At the DFT-PBEsol level, Au3Hf (R-3m) shows a ΔHf of -0.4 eV/atom.
According to PET-MAD-S 1.6 (machine-learned potential), TaW6 (I4/mmm) has a ΔHf of 0.0 eV/atom.
At the DFT-r2SCAN level, ordered FeS0.5Se0.5 (P4mm) (remark: doubtful: it includes the strain energy of another functional's geometry) shows a ΔHf of -0.2 eV/atom.
At the DFT-PBE level, Au3Ba2O8Sb3 (R32) shows a ΔHf of -1.0 eV/atom.